Computed values

According to B2GP-PLYP-D3(BJ)//ωB97X-D3(BJ), the gas-phase ion-pair formation e⁻ + Fe(CO)4(OH2) → Fe(CO)3(OH2)⁻ (as loosely held pieces) + CO⁺ + e⁻ (remark: not checked against measurements; the double hybrid and the other functionals disagree; a ground state's spin is unsure; spin-contaminated; an electronic state is unsure) has a thermodynamic energy threshold E<sub>thr</sub> at 0 K of 16.88 eV.
According to r²SCAN+rVV10, polar orthorhombic (Pca21) ZrO2 with Sc on 3.12% of the cation sites and Cl on 1.56% of the anion sites (stress-free, one quasi-random Zr31ScO63Cl cell) has an effective coordination number of Cl of 3.0 and an average bond length of Cl of 2.444 Å.
According to r²SCAN+rVV10, the band of the rock of NH2 bonded to Si (9 modes per cell) on β-Si<sub>3</sub>N<sub>4</sub>(0001) surface terminated with 6.0 NH<sub>2</sub> and 6.0 NH per nm² (A<sub>cell</sub> = 1.5 nm²) (remark: such values missed their lab check in r2SCAN+rVV10) has a ν̃_harm of the band's lowest-wavenumber component of 871 cm-1 and a highest harmonic frequency in the band of 910 cm-1.
According to RPBE + defect scattering theory, the Ar<sub>Co</sub> defect in cobalt monosilicide (CoSi) (P2<sub>1</sub>3, no. 198) (remark: not checked against measurements; only the initial slope, as a whole at.% may add far less; may not be converged with the cell's size) has a specific residual resistivity (dilute limit) of 1360 μΩ cm per at.%.
According to r²SCAN ΔSCF on r²SCAN+rVV10 geometries, a C atom (in C2H6N; bonded to 3 H and N; one of 2 alike) of reacted Ta(NMe2)5 (split into C8H24N4Ta (on Al and O) and C2H6N (on Al)) on bare α-Al<sub>2</sub>O<sub>3</sub> (0001) substrate (adsorption density 0.73 nm⁻²) (remark: its lab check passed, but had no case like this; other products may be lower) has an E<sub>B</sub>(C 1s) (adsorbate-free surface E<sub>vac</sub> = 0, calibrated to one experimental line) of 289.96 eV.
At the RPBE ΔSCF on r²SCAN+rVV10 geometries level, a surface Ru atom (bonded to 9 Ru, and to Ti of the adsorbate; 0.1 Å below the adsorbate-free surface's top heavy atom) beside intact adsorbed TiCl4 on clean Ru(0001) surface (adsorption density 0.99 nm⁻²) (remark: its lab check passed, but had no case like this) shows a BE(Ru 3d5/2) relative to the Fermi edge with single-line experimental calibration of 279.55 eV and a Ru 3d5/2 binding energy shift relative to the substrate peak of -0.45 eV.
At the DFT-HSE06 level, a Si DB with two Si and one O nearest neighbours near the interface of Si(001)/SiO<sub>2</sub>/HfO<sub>2</sub>:Al (0.5 Å deep in Si, interface 4, bottom Si(001)/SiO<sub>2</sub> interface) (remark: one site in one model; this method failed its lab check) shows an ε(0/-1) − E<sub>VBM</sub>, Si of 1.13 eV, an E<sub>CBM</sub>(Si) − ε(0/-1) of 0.00 eV, a (0/-1) charge transition level above the a-HfO<sub>2</sub> VBM of 4.69 eV, a depth of the (0/-1) defect level below the conduction band edge of amorphous HfO<sub>2</sub> of 0.87 eV, a (0/-1) charge transition level above the a-SiO<sub>2</sub> VBM of 4.94 eV and a depth of the (0/-1) defect level below the conduction band edge of amorphous SiO<sub>2</sub> of 2.53 eV.
At the LAK on r²SCAN geometries level, an O atom (bonded to 1 Ga and 3 Zn; 3.55 Å from the defect) at interstitial H (charge -1; as H on metal; nearest metals Zn at 1.7 Å, Zn at 1.9 Å, Zn at 2.3 Å, Zn at 2.8 Å and Zn at 3.0 Å) in amorphous GaZnO_x (Ga/Zn = 1/1) (remark: such values missed their lab check; a learned potential made the glass; usually not the lowest form at this charge; includes a lasting rearrangement of the glass) shows an electric quadrupole coupling constant C_Q of the O-17 nucleus of -3.17 MHz.
At the PBEsol + Landauer transport level, Ru solute at the Σ5 (310)[001] STGB in bcc Mo (substituted for Mo, areal solute concentration 3.19 atoms/nm²) (remark: the same calculation in r2SCAN missed its lab check on pure metals' clean boundaries; may not be converged) shows a Δγ<sub>GB</sub> (specific resistance change from the clean GB) of 0.092 fΩ m², a resistance–area product (RA) of 0.730 fΩ m², an average reflection probability R of 48.0 % and a G/A (Landauer) of 0.6580 ×10¹⁵ S/m².
According to PBEsol + Boltzmann transport, C49 hafnium disilicide (remark: the same calculation in r2SCAN missed its lab check) has a ρ<sub>a</sub>(373 K), phonon-limited of 17.6 μΩ·cm, a phonon-limited electrical resistivity along b at 373 K of 44.1 μΩ·cm, a phonon-limited electrical resistivity along c at 373 K of 14.9 μΩ·cm and a phonon-limited electrical resistivity at 373 K, averaged over directions of 20.4 μΩ·cm.
At the r²SCAN+rVV10 level, the reaction HCl(g) → HCl(surface, split or whole) on originally pristine α-quartz SiO<sub>2</sub>(0001) siloxane surface that has adsorbed 7.0 HCl per square nanometer (A = 1.44 nm² per surface cell) (remark: not checked against measurements; a rebuilt layer, which a real surface needn't reach) shows an integral reaction energy at this coverage, averaged from zero coverage of -0.63 eV and an average reaction energy from 4.9 per nm² to this coverage of -0.22 eV.
At the ωB97M-V/SMD//B3LYP-D4 level, the aqueous cleavage of the Si-Ge bond of Si(OSiH3)3-GeH3 (a cluster model of SiGe under its native oxide) by HF (3 added explicit waters, c(etchant) = 1 mol/L, along the associative path) (remark: this method missed its lab check) shows a ΔG of the reactant complex vs. separated reactants (25 °C) of 36.6 kJ/mol, a G(TS1) − G(separated reactants) for Si–F bond formation with H transfer at 25 °C of 60.1 kJ/mol, a Gibbs free energy at 25 °C of adduct intermediate Int1 referenced to the infinitely separated reactants of 53.4 kJ/mol, a G(TS2) − G(separated reactants) for the Si–Ge bond-breaking step at 25 °C of 77.6 kJ/mol and a Gibbs free energy change from the separated reactants to the product complex at 25 °C of -83.0 kJ/mol.